Simulation summary

orthorhombic CdHg<sub>3</sub>S<sub>3</sub>Te [Pmn2<sub>1</sub>]
functional: HISS
reciprocal of the direction-averaged inverse hole effective mass: 0.248 m0
ΔE<sub>mix</sub> vs. Pmn21 Hg<sub>4</sub>S<sub>3</sub>Te and Pmn21 Cd<sub>4</sub>S<sub>3</sub>Te: 0.502 meV/atom

cubic Sr<sub>6</sub>AlFeO<sub>2</sub> [Fm-3m], -1.5% uniaxial deformation along [111], cell otherwise fixed
functional: DFT (PBEsol)
magnetic moment: 0.18 μB per atom

cubic YPd<sub>7</sub> [Fm-3m]
functional: HSE06 hybrid DFT
E<sub>f</sub>: -0.57 eV atom⁻¹

monoclinic Al<sub>2</sub>Si<sub>2</sub>O<sub>7</sub> [C2/m]
functional: HSE06 hybrid DFT
computed smallest direct gap: 7.353 eV